First-principles data

According to r2SCAN with HSE06 band edges, Dy_Y in delafossite YCuO2 in R-3m, no. 166 has a zero-phonon line energy E_ZPL for capture of a hole by the defect with charge -2 of 3.11 eV, a reorganization energy for hole capture by the q = -2 defect of 0.77 eV, a mean phonon energy Eph for capture of a hole by the -2 charge state of 51 meV, a lower bound on the Huang–Rhys factor S for hole capture in charge state -2 of 15.0, a classical barrier for nonradiative hole capture in charge state -2 of 1.77 eV and a photoluminescence peak energy for radiative recombination of a valence-band hole with the defect in charge state -2 of 2.33 eV. At the r²SCAN level, a (331) slab of cesium dodecahydro-closo-dodecaborate (Cs2B12H12) in Fm-3, no. 202 (outermost layer H, subsurface half a plane of H, BH (out of B2H), H (out of BH), B (out of BH), B (out of B2H), B, CsH, half a plane of H, B, B, H and B) shows an outward relaxation of surface H atoms relative to the slab center of -0.06 Å.